tetragonal Ni₂PtCoW₂ (P4mm) was studied in WC (remark: doubtful: it includes the strain energy of another functional's geometry), where its ΔE_f equals 0.02 eV per atom. Within HSE06, K2AcBiTe4 (P2/m) is found to have a ΔE_f of -1.19 eV per atom. Within HISS, NbSnPtTe6 (R3) (-2% biaxial strain in the (0001) plane) is found to have a theoretical VBM–CBM gap of 0.00 eV. Within rVV10, monoclinic C₈H₄As₂ (P2₁/c) is found to have a unit-cell edge length a of 4.611 Å, a cell parameter along the b axis of 9.676 Å, a lattice parameter c of 10.23 Å, a crystal density of 2.011 g/cc, an average nearest-neighbor distance of 1.263 Å and a β angle of the conventional unit cell of 115.3 °. Within DSH, SiC2N4 (Pn-3m) (+1% biaxial strain in the (001) plane) (remark: doubtful: the step to a band edge, which was taken from another method's bands, may not hold here) is found to have a theoretical E_g (direct) of 7.433 eV. Heusler GaMnCo₂ (uniaxial [110] strain of -2.4%) was studied in PBEsol+DMFT, where its largest local d moment surviving at long times in the paramagnet equals 3.193 μB and its largest unscreened (instantaneous) d-shell local moment equals 3.424 μB. Within PBEsol, tetragonal CoY₃O (P4/mbm) is found to have a DOS within ~0.2 eV of E_F of 0.840 states/eV per atom, a G_H of 43.92 GPa, a Hill Young's modulus E_H of 114.3 GPa, an elastic tensor component C11 of 152.0 GPa, an elastic tensor component C12 of 59.68 GPa and an elastic tensor component C13 of 67.90 GPa. Within B3LYP, YTlSeTe (P-6m2) is found to have a theoretical E_g (direct) of 3.018 eV. Within LDA, rhombohedral Ga₂B₂P₃Sb (R3m) is found to have a m_h* (harmonic average over directions) of 0.234 m_e. Within PBEsol, Cu5PS4Cl2 (Amm2) is found to have a m_e* of 0.23 m_e. CdAg4As2 (R-3m) was studied in PBEsol, where its cell volume per atom equals 18.0 Å3/atom. Pt3Au7 (Amm2) was studied in PBEsol, where its theoretical VBM–CBM gap equals 0.00 eV. Within PET-OMat-S (machine-learned potential), Ba2SrIn2As4 (C2/m) (remark: without LO-TO splitting) is found to have a maximum zone-center phonon frequency (no LO-TO splitting) of 193 cm^-1. Nb5Mo3 (P4/mmm) (at 5 GPa) was studied in r2SCAN, where its cell volume per atom equals 16.6 Å3/atom. Within HSE06, tetragonal NpAsTe (P4/nmm) (uniaxial [001] strain of +1%) is found to have a theoretical VBM–CBM gap of 0.00 eV. Within SevenNet-0 (machine-learned potential), CrB-type YSi (Cmcm) is found to have a cell volume per atom of 21.8 Å3/atom. Within r2SCAN, tetragonal CaHF (P4₂22) is found to have a median of the optical transition energies of 9.287 eV and an energy relative to the ordered F4̄3m structure of -8.476 meV/atom. monoclinic Hg₂PdK₂Cl₈ (C2/m) was studied in PBEsol (remark: doubtful), where its m_e* equals 1.43 m_e. orthorhombic MoSnTi₂S₈ (Pmm2) (in the Ti₂VMoS₈ lattice) was studied in rev-vdW-DF2, where its spectral reflectance at 589 nm equals 33.99 %, its index of refraction n for 589 nm light equals 2.861, its index of refraction n for 193 nm light equals 1.724 and its extinction coefficient k at 193 nm equals 2.236. Within HSE06, NaHg2InS4 (Cm) is found to have a theoretical E_g (direct) of 1.355 eV and a median of the optical transition energies of 5.657 eV. Within GFN1-xTB (tight binding), trigonal Al₂Ga₂PAs₃ (P3m1) (uniaxial [0001] strain of +1%) is found to have a strain energy of 0.782 meV/atom and a uniaxial stress (tension positive) of 1.083 GPa. rhombohedral PrTlS₂ (R3̄m) was studied in PBEsol, where its ΔE_f equals -1.42 eV per atom. BaCu2P2 (P4/nmm) (+3% biaxial strain in the (001) plane, other dimensions held) was studied in MS-B86bl, where its DOS within ~0.2 eV of E_F equals 0.409 states/eV per atom. B2 NiGa (Pm-3m) was studied in HSE06, where its DOS within ~0.2 eV of E_F equals 0.261 states/eV per atom and its average Fermi velocity equals 11.90 10⁵ m/s.